Simulation summary

| Crystal | Symmetry | Functional | Optical dielectric constant (real part, 633 nm) | Imaginary relative permittivity (2nk) at 633 nm |
|---|---|---|---|---|
| Pa2CoC2 | No. 139 | DFT (r2SCAN) | 10 | 18 |
| Sc3N2S | No. 194 | DFT (r2SCAN) | -1.4 | 4.0 |
| CoTiSe4 | No. 10 | r²SCAN+rVV10 | 7.0 | 12 |
| MgZr3Zn4 | I4/mmm | DFT (r2SCAN) | 3.0 | 23 |
| Y3Cu4Ge2Si2 | No. 71 | DFT (r2SCAN) | 6.5 | 19 |
| Sr3Al2TiO9 | No. 164 | DFT (r2SCAN) | 1.7 | 0.76 |
| ScIrGa3 | Pm-3m | DFT (r2SCAN) | 5.9 | 18 |
| NbPd4Ge | C2/c | DFT (r2SCAN) | 5.3 | 26 |
| HgH2F3 | No. 11 | r²SCAN+rVV10 | 1.4 | 0.11 |
| NbS | P-6m2 | DFT (r2SCAN) | 6.2 | 7.4 |
| Ca6Cu2Al | No. 71 | DFT (r2SCAN) | -8.7 | 10 |
| BaNi2Cu3 | Cmcm | DFT (r2SCAN) | -3.3 | 17 |
| Sr3Au4Si4 | No. 71 | DFT (r2SCAN) | -0.19 | 10 |
| Nb2Te2S | No. 11 | DFT (r2SCAN) | 12 | 10 |
| La2PdAg | No. 11 | DFT (r2SCAN) | -3.6 | 12 |
| Sm3Ni6Ga2 | No. 229 | DFT (r2SCAN) | -15 | 27 |
| MgZr5Ni6 | No. 71 | DFT (r2SCAN) | 2.5 | 14 |
| Sr2PdCuAs4 | No. 38 | DFT (r2SCAN) | -1.3 | 7.5 |
| Co2Si3P | P-4m2 | DFT (r2SCAN) | 5.6 | 7.8 |
| BaAu4 | I4/mmm | DFT (r2SCAN) | -6.1 | 11 |
| Sc2AuAl2 | No. 127 | DFT (r2SCAN) | 4.1 | 20 |
| Ba2Rh2GeSi | P4mm | r²SCAN+rVV10 | -0.19 | 9.9 |
| Zr2RhGa2 | C2/m | DFT (r2SCAN) | -1.1 | 16 |
| TaNbC | No. 62 | DFT (r2SCAN) | 5.0 | 23 |